Simulation summary

Formula	Case	Functional	Remark	Surface stress component parallel to the 5.08 Å lattice vector (positive = tensile) [N/m]	Surface stress component perpendicular to the 5.08 Å axis (positive in tension) [N/m]	Magnitude of the surface shear stress along the 5.08 Å cell edge [N/m]
freestanding (010)-oriented ZrO₂ thin film 6 cation layers thick, cut from the ferroelectric orthorhombic Pca2_1 phase	polar axis along c, 2 HF adsorbed on each surface per 27 Å² cell	r2SCAN+rVV10	not checked against measurements	0.99	1.88	0.08